Simulation summary

formula  system  functional  remark  mean bond distance of the stretching bonds [Å]
a-SiO₂ terminated by OH at an areal density of 4.1 nm⁻²  band of the C-H stretch of CH3 bonded to N (one mode per cell) at the reacting site after the step O-H* + SiMe3(NMe2) → O-SiMe2(NMe2)* + CH4, 1.5 nm² cell  DFT-PBEsol  one small patch, and a learned potential made the glass; the product may have lower forms  1.105
Si(001)-(2×1) surface terminated with hydrogen except at the reaction site  band of the Ge-Si stretch of SiH3 bonded to Ge (2 modes per cell) at the reacting site after the step Si2H6(g) → SiH3* + SiH3* (at the two atoms of one dimer (bare Ge and bare Ge)), 2.4 nm² cell  DFT-PBEsol  the product may have lower forms  2.375